DFT results

Bi2Ga2Fr2O (space group C2/m, no. 12)
functional: PBEsol
formation energy per atom: -0.6 eV/atom